When Pd on Hf's site in monoclinic HfO2 (P21/c) (net spin 1 μB at charge -1 and 0 μB at charge -2, in a metastable form at charge -1) is calculated with hybrid DFT (HSE06), the (-/2-) charge transition level above the VBM is 1.98 eV and the (-/2-) charge transition level below the CBM is 3.74 eV.
We ran DD-RSH-CAM on the point defect Sc_C in 3C-silicon carbide (#216) (remark: less sure for a partly filled d or f shell; this method missed its lab check) and found that its (3+/2+) charge transition level above the VBM is 0.82 eV, its (3+/2+) charge transition level below the CBM is 1.62 eV, its (2+/+) charge transition level above the VBM is 1.17 eV and its (2+/+) charge transition level below the CBM is 1.27 eV.
We ran hybrid DFT (HSE06) on La on Nb's site in ferroelectric LiNbO3 (R3c) (remark: less sure for a partly filled d or f shell; the host's gap is unsure) and found that its (4+/2+) charge transition level above the VBM is 1.24 eV, its (4+/2+) charge transition level below the CBM is 3.99 eV, its (2+/2-) charge transition level above the VBM is 1.71 eV and its (2+/2-) charge transition level below the CBM is 3.52 eV.
We ran DD-r2SCAN on the point defect Vac_O in sinoite (disilicon dinitride oxide) (net spin 1 μB at charge +1 and 0 μB at charge 0) (remark: one charge is never the lowest (negative U)) and found that its (+/0) charge transition level above the VBM is 1.99 eV and its (+/0) charge transition level below the CBM is 6.06 eV.
We ran r2SCAN with HSE06 band edges on the point defect B_O in bixbyite dysprosia (remark: the host's gap may be too narrow; the carriers probably lie mostly on the host's atoms; 4f levels left out) and found that its (3+/2+) charge transition level above the VBM is 3.50 eV, its (3+/2+) charge transition level below the CBM is 1.95 eV, its (2+/0) charge transition level above the VBM is 4.11 eV and its (2+/0) charge transition level below the CBM is 1.34 eV.
When the point defect As_N in β-silicon nitride (#176) (on the N site with 3 Si neighbours at a mean 1.74 Å, net spin 1 μB at charge -1 and 0 μB at charge -2, in a metastable form at charge -1) is calculated with DFT (r2SCAN) (remark: one charge is never the lowest (negative U); this method missed its lab check), the (-/2-) charge transition level above the VBM is 3.01 eV and the (-/2-) charge transition level below the CBM is 1.98 eV.
We ran r2SCAN with HSE06 band edges + a hydrogenic model with r2SCAN's band mass on the point defect Cl_O in rutile germania (#136) (remark: the host's gap may be too narrow; this method missed its lab check) and found that its (+/0) charge transition level above the VBM is 3.73 eV and its (+/0) charge transition level below the CBM is 0.02 eV.
We ran r2SCAN+rVV10 + SOC on (Y_WV_S) pair in suspended monolayer 2H-WS2 (remark: such values missed their lab check) and found that its (+/0) charge transition level above the VBM is -0.25 eV, its (+/0) charge transition level below the CBM is 1.96 eV, its absolute (+1/0) transition level (vacuum level = 0) is -5.97 eV, its (0/-) charge transition level above the VBM is 0.70 eV, its (0/-) charge transition level below the CBM is 1.01 eV and its absolute (0/-1) transition level (vacuum level = 0) is -5.03 eV.
We ran r2SCAN with HSE06 band edges on As on N's site in YAl3N4 (Cm) (an ordered alloy, on the 2a site with 4 Al neighbours at a mean 2.02 Å) (remark: a lower state may be missing; a charge may not be stable; the host's gap may be too narrow) and found that its (2+/+) charge transition level above the VBM is 0.79 eV, its (2+/+) charge transition level below the CBM is 2.92 eV, its (+/0) charge transition level above the VBM is 0.93 eV and its (+/0) charge transition level below the CBM is 2.78 eV.
When La interstitial in a-Ga2O3 (mean over cells' lowest sites) is calculated with DFT (r2SCAN) (remark: not checked against measurements; a learned potential made the glass; a charge between them is left out, as it didn't stay on the guest), the (3+/+) charge transition level above the VBM is 2.15 eV.
We ran dielectric-dependent range-separated hybrid r2SCAN on Mo-substitutional Ru in freestanding ML 2H-MoS2 (remark: such values missed their lab check) and found that its (2+/+) charge transition level above the VBM is 0.34 eV, its (2+/+) charge transition level below the CBM is 2.41 eV, its absolute (+2/+1) transition level (vacuum level = 0) is -6.32 eV, its (+/0) charge transition level above the VBM is 1.25 eV, its (+/0) charge transition level below the CBM is 1.50 eV and its absolute (+1/0) transition level (vacuum level = 0) is -5.41 eV.
When the point defect Rh_B in h-boron nitride (#194) is calculated with DD-RSH-CAM (remark: less sure for a partly filled d or f shell; a charge may not be stable), the (2+/+) charge transition level above the VBM is 0.02 eV and the (2+/+) charge transition level below the CBM is 6.71 eV.